Within B3LYP-D4/C-PCM, the intermediate in the aqueous cleavage of the Si-Si bond of SiH3-SiH3 (a cluster model of silicon) by NH3 (3 further explicit waters, etchant at 1 mol/L, direct path with no adduct; at this point: with the bond broken and a new group on the center) is found to have a length of the Si–Si bond to the leaving group of 4.016 Å, a new-bond length d(Si–N) of 1.825 Å and a new bond–leaving group bond angle of 93 °.

The reaction PH2C(CH3)3(g) → PHC(CH3)3* + H* (dissociative adsorption; PHC(CH3)3 goes to the In atom and H to the P atom) at two top atoms that surface each other across a trough (bare In and bare P) on bare InP (110) surface (1.47 nm² cell) was studied in r2SCAN+rVV10, where its vibrational zero-point contribution to the energy barrier from the adsorbed state equals -0.11 eV, its ZPE(TS) − ZPE(separated reactants) equals -0.09 eV, its zero-point vibrational energy (ZPVE) correction to the adsorption energy prior to reaction equals 0.02 eV and its zero-point correction to the reaction energy (from the separated reactants to the product) equals -0.02 eV.

Within LAK on r2SCAN geometries, an O atom (bonded to 2 Ga and 2 Zn; 3.80 Å from the defect) at an O vacancy (charge 0; the missing O was bonded to 2 In and 2 Zn; nearest metals In at 1.7 Å, Zn at 1.9 Å, In at 2.1 Å, Zn at 2.1 Å and Ga at 3.4 Å) in amorphous InGaZnO₄ with a low mass density of 5.24 g cm⁻³ (remark: such values missed their lab check; a learned potential made the glass) is found to have a ¹⁷O quadrupolar coupling constant C_Q of -2.74 MHz.

wurtzite Al0.75Sc0.25N with Hf on 12.5% of the cation sites and compensating vacancies on 4.17% of the cation sites (stress-free, one quasi-random Al28Sc12Hf6N48 cell, uniform polarization reversal through the layered hexagonal structure) was studied in r2SCAN+rVV10 (remark: this method missed its lab check; real films switch at far lower fields), where its theoretical intrinsic coercivity from the steepest slope of the polarization-reversal path, forward equals 9.1 MV/cm and its intrinsic coercive field from max. dE/dP along the path, backward switching equals 8.1 MV/cm.

Ga-substituted rutile TiO₂ (8-f.u. supercell, 2 Ga_Ti, 1 oxygen vacancy) (lowest arrangement found, (001) film at 0% biaxial strain, space group Cm, the ideal rutile cell's axes a ≤ b) was studied in DFT-LDA (remark: the same calculation in r2SCAN+rVV10 missed its lab check; functionals disagree on whether it's polar; r2SCAN+rVV10 missed a lab check of how strain shifts anatase's soft mode; undoped rutile TiO2 comes out much too soft), where its soft-mode frequency (E ∥ a) equals 41 cm-1, its soft-mode frequency ω_s in the b direction equals 41 cm-1, its soft-mode frequency along the c axis equals 143 cm-1, its proportion of the ionic dielectric response along a arising from the soft phonon equals 0.41, its soft-mode fraction of the ionic dielectric constant along b equals 0.41 and its Δε_soft/ε_ion along c equals 0.14.

Within r2SCAN meta-GGA, oxygen vacancy with 2 incorporated hydrogen atoms near the interface of amorphous HfO₂ on amorphous In₂O₃ (2.4 Å into the amorphous In2O3 from interface 1) (remark: one site in one model; a lower structure may be missing; the passivant doesn't stay bonded at the defect; a nearby site is lower; a lower state of another sort isn't counted; not checked against measurements) is found to have a dissociation energy into 2 separate interstitial H atoms 4.9 Å into amorphous In₂O₃ (positive if bound), Fermi level at the valence band maximum of amorphous In₂O₃ of -2.12 eV, an energy gained by binding 2 separate interstitial H atoms from 4.9 Å into a-In₂O₃ (positive if bound), E_F at the middle of the a-In₂O₃ band gap of -2.12 eV and a binding energy (positive if bound) relative to 2 separate atoms of interstitial H 4.9 Å into the amorphous In₂O₃, Fermi level at the CBM of amorphous In₂O₃ of -2.12 eV.

Within r2SCAN+rVV10, rock-salt MgO with 6 Be for Mg in 16 formula units (one quasi-random cell, stress-free, space group P1, pseudocubic axes a ≤ b ≤ c) (remark: not checked against measurements; the rock-salt cell is probably only metastable; the rock-salt cell is far from its ideal form) is found to have a cell length a of 3.978 Å, a cell length b of 4.289 Å, a lattice parameter c of 4.376 Å, a volume per f.u. of 18.66 Å³ and a greatest deviation of any interaxial angle from 90° of 0.9 °.

Within PBEsol (partly with r2SCAN force constants) + T-matrix and Boltzmann transport, a cadmium-on-aluminum substitution in wurtzite AlN (P6₃mc) (charge -1, no free-carrier scattering, 1e20 defects/cm³) (remark: the same calculation in r2SCAN missed its lab check on dopants that give free carriers; the defect's scattering is probably a little low; from a small supercell, whose images affect the defect strongly) is found to have a lattice thermal conductivity perpendicular to the c axis at 300 K of 121 W m⁻¹ K⁻¹ and a κ_L ∥ c at 300 K of 121 W m⁻¹ K⁻¹.

One H2O molecule in hydrogenated amorphous silicon (a-Si:H) containing 10% hydrogen (H₁₂Si₁₀₈ supercell) (at one cell's lowest site, centred 2.31 Å from the nearest atom of the undisturbed glass, closest contact H to H 1.94 Å, at rest) was studied in r2SCAN+rVV10 (remark: a learned potential made the glass; for the intact gas, which may also react with the glass), where its atoms-in-molecules (AIM) net molecular charge equals -0.03 e, its longest intramolecular bond length equals 0.970 Å, its largest shift in position of a host atom equals 0.19 Å and its strain energy stored in the glass equals 0.04 eV.

Within r2SCAN meta-GGA, one extra Ru atom in carbon-doped silicon oxide (SiCOH) with a 1:3 methyl-to-Si ratio (charge -1, Fermi level at mid-gap, mean over cells' lowest sites) (remark: not checked against measurements; the glass is a bond-switching model) is found to have an incorporation energy with respect to bulk Ru of 6.00 eV and an E_sol vs. isolated Ru atom of -0.27 eV.

Within PBEsol (partly with r2SCAN force constants) + T-matrix and Boltzmann transport, a lithium-on-silicon substitution in 4H-SiC (4H polytype, quasi-cubic (k) Si site, neutral, 3 unpaired electrons, 1e20 defects/cm³, 300 K, relaxation-time approximation) (remark: the same calculation in r2SCAN missed its lab check; leaves out scattering by the defect's spin or reorientation; the change in the bonds probably reaches beyond the atoms calculated; from a small supercell, whose images affect the defect strongly) is found to have a phonon frequency at 50% thermal conductivity accumulation of 2.6 THz and a phonon mean free path at 50% cumulative thermal conductivity of 1100 nm.

Within r2SCAN meta-GGA, Ni on Ta's site in TaC (Fm-3m) (remark: not checked against measurements) is found to have a heat of solution of nickel (references: bulk Ni and bulk Ta) of 3.54 eV.

Within ωB97M-V//ωB97X-D3(BJ), vapor-phase Ge(SiH₃)₄ splitting into neutral Ge(SiH₃)₃ and SiH₃ fragments (remark: not checked against measurements) is found to have a bond dissociation energy at 0 K of 2.98 eV.

Within r2SCAN+rVV10, the reaction HfCl4 → HfCl3* + Cl* at a full inhibitor layer of ethanol (bound by EtOH + OH* → C2H5O* + H2O; 5.6 per nm²), less one molecule per cell, on model native oxide of Cu: Cu₂O(100), bridging OH coverage 5.6 per nm² (1.43 nm² cell) (remark: not checked against measurements; a higher saddle may lie on the way) is found to have a transition-state energy referenced to the reactants at infinite separation of -0.91 eV, an activation barrier from the adsorbed state of 0.10 eV and a ΔE_TS, inhibited minus uninhibited surface, each at its best site of 0.32 eV.

Within LAK + Landauer transport, the (213) twin in C11b-type WSi₂ (remark: the same calculation in r2SCAN missed its lab check on pure metals' clean boundaries; sensitive to the cell, as the crystal has few channels) is found to have a specific resistance of 17.0 fΩ m², an average reflection probability R of 70.8 % and a Landauer conductance per unit area of 0.04172 ×10¹⁵ S/m².

Within r2SCAN-D4//PBE0-D3(BJ), the gas-phase reaction AlMe2(nBu) → AlHMe2 + C4H8 (C4H8: 1-butene) (remark: not checked against measurements) is found to have a heat of reaction at 298 K (ΔH, negative if exothermic) of 121.1 kJ/mol.

Within HSE06 on r2SCAN geometries, an O atom (bonded to 1 Ga and 3 Zn at 1.84 to 2.20 Å) in amorphous In-Ga-Zn-O (In:Ga:Zn = 1:3:6) (defect-free, quenched sample 2) (remark: such values missed their lab check; a learned potential made the glass) is found to have a ¹⁷O quadrupolar coupling constant C_Q of 3.47 MHz.

Within r2SCAN meta-GGA, wurtzite ZnO with Mg on 58.3% of the cation sites (stress-free, one quasi-random Mg28Zn20O48 cell, uniform polarization reversal through the layered hexagonal structure) (remark: not checked against measurements) is found to have a switching barrier E_b of 29.2 meV per formula unit and a relative energy of the reversed state (initial state = 0, dopants not redistributed) of -0.1 meV per formula unit.

A C atom (bonded to 3 H and N; one of 2 alike) of intact adsorbed 1,3-dimethylimidazol-2-ylidene on Si₀.₅Ge₀.₅(100)-2×1 with 1 ML of H (one on every dimer atom) (coverage 0.82 per nm²) was studied in PBEsol ΔSCF on r2SCAN+rVV10 geometries (remark: not checked against measurements; one random arrangement of the alloy; at best metastable, as a reacted form is lower; a bond of the surface opens), where its core-level C 1s binding-energy shift (relative to C bonded to 3 H and N in gaseous IMe) equals -0.23 eV.

Zr(CH3NCH2)(N(CH3)2)3 adsorbed on Si-terminated ZrSi2(021) (axes c < a < b) was studied in r2SCAN+rVV10//rev-vdW-DF2 (remark: the same calculation in rev-vdW-DF2 missed its lab check), where its ΔE_form (ref. Zr(s), CH₄(g), NH₃(g), H₂(g)) equals 3.93 eV.

The reaction N (adatom) + Si (top layer) → N (top layer) + Si (adatom) (an adatom's exchange into the top layer) on clean Si(001)-(2×1) surface (2.36 nm² cell) was studied in r2SCAN+rVV10 (remark: a bare dimer is flat rather than buckled in some state; its electronic state is in doubt), where its E_ZPE(TS) − E_ZPE(initial state) equals -0.05 eV.

Within r2SCAN-D4//ωB97X-D3(BJ), the gas-phase dissociation TiCpBr3 → TiCpBr2 + Br (remark: not checked against measurements) is found to have a bond dissociation energy at 0 K of 3.22 eV.

A C atom (in C3H9Si; bonded to 3 H and Si; one of 3 alike) of the adsorbed product of the step SiMe3(NMe2) → SiMe3* + NMe2* on bare β-Ga2O3(010) (coverage 0.73 per nm²) was studied in r2SCAN on r2SCAN+rVV10 geometries (remark: the surface is metastable, as it has a lower form; the product may have lower forms), where its Bader atomic charge q(C) in the electronic ground state equals -0.79 e, its net Bader charge of the core-ionized carbon atom, core-hole charge included equals -1.43 e, its adsorbate Bader electron gain in the core-hole state (overstates charge transfer) equals 0.12 and its highest minus lowest initial-state C 1s core-level shift (CLS) among like atoms equals 0.15 eV.

gaseous Al2Me6⁺ (doublet, cation of: trimethylaluminium dimer) was studied in ωB97X-D3(BJ), where its separation between the aluminum atoms equals 2.578 Å and its closest Al-C distance equals 1.929 Å.